Mg2TeS (R3m) / r²SCAN and r²SCAN+rVV10 / high-frequency relative permittivity 4.50 / ε_ionic 2.63 / refractive index n 2.12 / double refraction 0.020 / below-gap reflectance 0.129 / electronic polarizability 14.2 Å³ per formula unit
hexacelsian (BaAl2Si2O8) (P-3), electrons / r²SCAN with spin–orbit coupling / absolute Seebeck coefficient S(T = 600 K) at doping level N = 1e+18 cm⁻³ -494 μV K⁻¹ / absolute Seebeck coefficient S(T = 600 K) at doping level N = 1e+19 cm⁻³ -298 μV K⁻¹ / absolute Seebeck coefficient S(T = 600 K) at doping level N = 1e+20 cm⁻³ -124 μV K⁻¹
triclinic In2O(AsO4) (P-1), electrons / HSE06 with spin–orbit coupling / absolute Seebeck coefficient S(T = 900 K) at doping level N = 1e+18 cm⁻³ -623 μV K⁻¹ / absolute Seebeck coefficient S(T = 900 K) at doping level N = 1e+19 cm⁻³ -425 μV K⁻¹ / absolute Seebeck coefficient S(T = 900 K) at doping level N = 1e+20 cm⁻³ -232 μV K⁻¹ / absolute Seebeck coefficient S(T = 900 K) at doping level N = 1e+21 cm⁻³ -73 μV K⁻¹
rhombohedral ZrTi2Ni9 (R-3m), electrons / r²SCAN with spin–orbit coupling (remark: The undoped crystal's own electrons and holes change the coefficient by 10 μV/K or more up to 10²¹ per cm³ at 300 K, up to 10²¹ at 600 K and up to 10²¹ at 900 K, and the second set's often at heavier doping and lower temperature too. Those values, of which some even have their sign reversed, hang on the overlap, and on giving electrons and holes the same relaxation time. HSE06 gives these bands no gap) / absolute Seebeck coefficient S(T = 300 K) at doping level N = 1e+18 cm⁻³ -15 μV K⁻¹ / absolute Seebeck coefficient S(T = 300 K) at doping level N = 1e+19 cm⁻³ -15 μV K⁻¹ / absolute Seebeck coefficient S(T = 300 K) at doping level N = 1e+20 cm⁻³ -15 μV K⁻¹ / absolute Seebeck coefficient S(T = 300 K) at doping level N = 1e+21 cm⁻³ -14 μV K⁻¹
tetragonal Sr4As2O (I4/mmm) / r²SCAN and r²SCAN+rVV10 / ε_s 30.7
tetrarooseveltite (BiAsO4) / r2SCAN / relative change in cell parameter a (%) for a relative volume change of 1% 0.26 / percent expansion of the c axis for 1% volume expansion 0.48
rhombohedral Ag2Zn(CO3)2 (R-3) / r2SCAN / root-mean-square displacement of Ag along one axis at 298 K 0.131 Å / root-mean-square displacement of Zn along one axis at 298 K 0.106 Å / root-mean-square displacement of C along one axis at 298 K 0.106 Å / root-mean-square displacement of O along one axis at 298 K 0.127 Å
orthorhombic MnThSe3 (Cmcm), T = 300 K / r2SCAN / lattice thermal conductivity along the a axis 1.1 W/(m K) / κ_L,b 0.78 W/(m K) / phonon thermal conductivity parallel to c 1.5 W/(m K)
hexagonal CsVCl3 (P63/mmc) / r²SCAN+U+rVV10 and HSE06 / highest longitudinal-optic (LO) polar mode frequency 324 cm^-1
monoclinic Sr2VWO6 (C2/m) / r²SCAN+U / magnetic moment per atom 0.00 μB per atom
CsTi2Cl7 (P2/c), at 300 K / r²SCAN+U+rVV10 / ω at 50% κ_ph accumulation (100 nm grains) 38 cm^-1 / ω at 90% κ_ph accumulation (100 nm grains) 230 cm^-1
trigonal Mg2Al2Se4S (P-3m1) / r²SCAN+rVV10 / u_rms of S along c at 298 K 0.098 Å / 298 K rms displacement ⟨u_⊥c²⟩^(1/2) of sulfur atoms 0.098 Å
rhombohedral Bi2AlCrO6 (R3), T = 300 K / r²SCAN+U / ω at 50% κ_ph accumulation (100 nm grains) 65 cm^-1 / ω at 90% κ_ph accumulation (100 nm grains) 269 cm^-1
orthorhombic Nd2SiO4Se (Pbcm) / r2SCAN / phonon cutoff frequency 986 cm^-1 / highest zone-centre LO frequency 978 cm^-1 / mean phonon frequency 362 cm^-1 / Debye temperature from the first moment of the phonon density of states 695 K / largest phonon DOS gap 244 cm^-1 / vibrational zero-point energy 67.4 meV/atom
Hg3AsSe4I (P63mc) / r²SCAN+rVV10 and r²SCAN (remark: signs depend on the cell's orientation) / piezoelectric strain tensor component d15 -6.0 pC/N / piezoelectric strain tensor component d31 -1.9 pC/N / piezoelectric strain tensor component d33 9.5 pC/N
TlC3H2S (P-1) / r2SCAN / highest longitudinal-optic (LO) polar mode frequency 3172 cm^-1